Q: What does r2SCAN, with independent particles give for LaRuSi$_2$ [P2$_1$/m]?
A: The thin-film extinction coefficient (k) at λ = 365 nm is 2.29 and the film refractive index at 365 nm is 2.77.

Task: estimate the DFT (r2SCAN) result for AgIn$_3$Sb$_2$Te$_2$ [P$\bar{4}$m2].
Answer: atomic volume 34.7 Å3/atom

Task: estimate the hybrid DFT (HSE06) result for Al2GeSe [I-42d].
Answer: κ$_L$ along a at 300 K (HSE06, BTE) 22.62 W m-1 K-1, b-axis lattice thermal conductivity at 300 K (HSE06, phonon BTE) 22.62 W m-1 K-1, c-axis κ$_l$ at T = 300 K obtained by solving the BTE at the HSE06 level 21.21 W m-1 K-1, phonon MFP at 50% of cumulative κ$_L$ at 300 K from the HSE06 Boltzmann transport equation 243.9 nm, isotopically pure mean κ$_L$ at 300 K (HSE06, BTE) 23.47 W m-1 K-1 and τ$_{4ph}$⁻¹/τ$_{tot}$⁻¹ for heat-carrying phonons at T = 300 K (HSE06, Boltzmann equation) 9.4 %

Q: What does hybrid DFT (HSE06) give for ordered In$_{0.75}$Ga$_{0.25}$N [Cm]?
A: The n-type Fermi surface complexity factor N$_v$*K* from HSE06 is 0.9, the smallest principal electron effective mass (HSE06) is 0.10 m₀, the maximum eigenvalue of the electron effective mass tensor at the HSE06 level is 0.11 m₀, the assured Fermi surface complexity factor for electrons from HSE06 is 0.9, the assured m*$_{DOS}$,e (HSE06) is 0.10 m₀ and the minimum vertical separation between the two lowest conduction bands near the CBM (HSE06, up to 5 eV) is 3.01 eV.

Task: estimate the DFT (r2SCAN) result for Sc$_3$PdGa$_3$ [C2/m].
Answer: ω$_p$,mid/ω$_p$,max (principal values) 0.63, total solar absorptance of a smooth, flat surface 44 %, visible light transmittance of a film 200 nm thick 0.00 %, negative of the ratio of the real to the imaginary part of the permittivity at 555 nm 0.19, reflectivity at 555 nm 50 % and variation of reflectance R with polarisation at 555 nm 15 points

Task: estimate the DFT (r2SCAN) result for Sr$_4$Ag$_3$Zn [Pmm2].
Answer: smallest eigenvalue of the plasma frequency tensor 3.00 eV, ω$_p$,mid/ω$_p$,max (principal values) 0.80, total solar absorptance of a smooth, flat surface 31 %, visible light transmittance of a film 200 nm thick 0.00 %, negative of the ratio of the real to the imaginary part of the permittivity at 555 nm 1.13 and reflectivity at 555 nm 65 %

Task: estimate the DFT (r2SCAN) result for Li2BaSiTe4 [I-42m].
Answer: phononic thermal conductivity κ$_{ph}$ parallel to the crystallographic a axis at 300 K from the BTE at the r2SCAN level 2.10 W m-1 K-1, b-axis κ$_l$ at T = 300 K obtained by solving the BTE with the r²SCAN functional 2.10 W m-1 K-1, c-axis phonon thermal conductivity κ$_{ph}$ at T = 300 K (Boltzmann transport equation, r²SCAN meta-GGA) 1.60 W m-1 K-1, phonon mean free path at 50% cumulative lattice thermal conductivity at 300 K (BTE, r2SCAN) 20.7 nm, isotropic average of the lattice thermal conductivity tensor at 300 K without isotopic disorder (phonon Boltzmann equation, r2SCAN meta-GGA) 1.97 W m-1 K-1 and four-phonon contribution to the total scattering rate of heat-carrying phonons at 300 K (BTE, r2SCAN) 11.6 %

Task: estimate the DFT (r2SCAN) result for Fe$_5$Sn$_2$B [I4/mcm].
Answer: D$_{calc}$ 7.97 g/cc, formation energy ΔE$_{cp}$ relative to the most competing phases 276 meV per atom, cohesive energy 4.32 eV atom⁻¹ and Fermi-level density of states 0.51 per eV per atom

Task: estimate the hybrid DFT (HSE06) result for RbCuMnS$_2$ [I$\bar{4}$m2].
Answer: computed minimum direct band gap 3.09 eV

Q: What does hybrid DFT (HSE06) give for BaPbAl4O8 [Pm]?
A: The net magnetization is 0.00 μB/atom.

In the lab, Sr3Ga3N5 (triclinic, P-1) shows a density of 5.322 g/cm³ (X-ray density).
Task: estimate the DFT (r2SCAN) result for Sr3Ga3N5 [C2/c].
Answer: D$_{calc}$ 5.23 g/cc, formation energy ΔE$_{cp}$ relative to the most competing phases 23 meV per atom and cohesive energy 4.19 eV atom⁻¹

When Gd2SiO5 (monoclinic P, P21/c) is measured, the thermal conductivity is 3 W/(m K) (single crystal). When Gd2SiO5 (monoclinic, P21/c) is measured, the thermal conductivity is 4.5 W/(m K) (single crystal, 303 K, undoped).
Task: estimate the hybrid DFT (HSE06) result for gadolinium oxyorthosilicate [C2/c] (temperature: 300) (remark: without scattering by spins).
Answer: lattice thermal conductivity (LTC) along the highest-LTC direction, HSE06-BTE, 300 K 3.24 W m-1 K-1, isotopically pure mean κ$_L$ at 300 K (HSE06, BTE) 3.11 W m-1 K-1, κ$_L$ along a at 300 K (HSE06, BTE) 3.05 W m-1 K-1, b-axis lattice thermal conductivity at 300 K (HSE06, phonon BTE) 3.24 W m-1 K-1 and c-axis κ$_l$ at T = 300 K obtained by solving the BTE at the HSE06 level 3.18 W m-1 K-1